At the PBEsol level, Pt10GaAlP2 (#47) ([100] axis strained uniaxially by +3%) shows a density of states within about 0.4 eV of the Fermi level of 0.210 states/eV per atom, an energy relative to the unstrained cell of 6.279 meV/atom and a uniaxial stress, positive in tension of 4.587 GPa.
According to PBE, TeMoO6 (#11) (remark: doubtful) has a density of states within about 0.4 eV of the Fermi level of 0.165 states/eV per atom.
At the PBEsol level, Mg2Cu (#70) ([010] axis strained uniaxially by +2%) shows a density of states within about 0.4 eV of the Fermi level of 0.346 states/eV per atom, an energy relative to the unstrained cell of 1.775 meV/atom and a uniaxial stress, positive in tension of 1.695 GPa.
At the r²SCAN+D3(BJ) level, Pt5SSe6Te3 (#156) (+0.5% equibiaxial strain in (0001)) shows a density of states within about 0.4 eV of the Fermi level of 0.320 states/eV per atom, an energy relative to the unstrained cell of 0.614 meV/atom and a mean in-plane stress, positive in tension of 0.674 GPa.
According to WC, CoTe (#194) has a density of states within about 0.4 eV of the Fermi level of 0.922 states/eV per atom.
According to r2SCAN, YScTa2Ga4As4 (#21) ([100] axis strained uniaxially by +1%) has a density of states within about 0.4 eV of the Fermi level of 0.394 states/eV per atom.
At the PBE level, Nb4Hf4CN7 (Amm2) (at 5 GPa) (remark: doubtful) shows a density of states within about 0.4 eV of the Fermi level of 0.369 states/eV per atom.
According to LDA, Sb3B5N8 (#156) has a density of states within about 0.4 eV of the Fermi level of 0.082 states/eV per atom.
According to r2SCAN, Ti3V2Si3 (#193) has a density of states within about 0.4 eV of the Fermi level of 0.623 states/eV per atom.
At the rev-vdW-DF2 level, AlB5N6 (#156) shows a density of states within about 0.4 eV of the Fermi level of 0.118 states/eV per atom.
At the PBE level, ordered Co2Si0.75Ge0.25 (#6) (+0.5% equibiaxial strain in (001)) shows a density of states within about 0.4 eV of the Fermi level of 0.981 states/eV per atom, a spin polarisation near the Fermi level of -15.07 %, a largest spin moment on one atom of 0.597 μB, an energy relative to the unstrained cell of 0.565 meV/atom and a mean in-plane stress, positive in tension of 1.587 GPa.
According to r2SCAN, PdSe (#84) has a density of states within about 0.4 eV of the Fermi level of 0.159 states/eV per atom.
According to LDA, Ti4Co7Ge6 (Im-3m) has a density of states within about 0.4 eV of the Fermi level of 0.687 states/eV per atom.
At the PBE level, Ti2TaVS8 (#35) ((100) plane strained biaxially by +1.5%, remaining dimensions unchanged) shows a density of states within about 0.4 eV of the Fermi level of 0.444 states/eV per atom, a spin polarisation near the Fermi level of 46.80 % and a largest spin moment on one atom of 1.533 μB.
At the r2SCAN level, CuZnO2 (P3m1) (+3.38% shear strain between [1-100] and [0001]) shows a density of states within about 0.4 eV of the Fermi level of 0.683 states/eV per atom, an energy relative to the unstrained cell of 0.945 meV/atom and a shear stress of 0.775 GPa.
At the PBEsol level, ZrNi3Si8 (#21) shows a density of states within about 0.4 eV of the Fermi level of 0.481 states/eV per atom.
At the r²SCAN+D3(BJ) level, SiC (#156) shows a density of states within about 0.4 eV of the Fermi level of 0.105 states/eV per atom.
According to r²SCAN+rVV10, W4SeTe7 (Pm) has a density of states within about 0.4 eV of the Fermi level of 0.242 states/eV per atom.
According to PBE+D3(BJ), Mo3VS8 (#44) (sheared by +1.5% between the [100] and [001] axes) has a density of states within about 0.4 eV of the Fermi level of 0.243 states/eV per atom, an energy relative to the unstrained cell of 1.005 meV/atom and a shear stress of 1.263 GPa.
According to PBE+D3(BJ), WTe2 (#31) (sheared by +1.5% between the [010] and [100] axes) has a density of states within about 0.4 eV of the Fermi level of 0.290 states/eV per atom, an energy relative to the unstrained cell of 0.950 meV/atom and a shear stress of 0.816 GPa.
At the PBEsol level, TaWMoP3 (#187) (P-6m2 chemical order, 14% hetero-pairs) shows a density of states within about 0.4 eV of the Fermi level of 0.406 states/eV per atom, a highest zone-centre vibration of the computed cell of 444.2 cm⁻¹ and an energy relative to the P3m1 order of -0.703 meV/atom.
At the revTPSS level, MnFe7B4 (#35) (+2.4% equibiaxial strain in (001)) shows a density of states within about 0.4 eV of the Fermi level of 0.724 states/eV per atom, a spin polarisation near the Fermi level of -13.51 %, a largest spin moment on one atom of 2.094 μB, an energy relative to the unstrained cell of 15.40 meV/atom and a mean in-plane stress, positive in tension of 11.12 GPa.
According to PBEsol, W3CrN4 (#12) (at 10 GPa) has a density of states within about 0.4 eV of the Fermi level of 0.487 states/eV per atom and a largest spin moment on one atom of 0.855 μB.
At the LDA level, PtCu3Al8 (C222) (+0.75% biaxial strain in the (001) plane) shows a density of states within about 0.4 eV of the Fermi level of 0.378 states/eV per atom.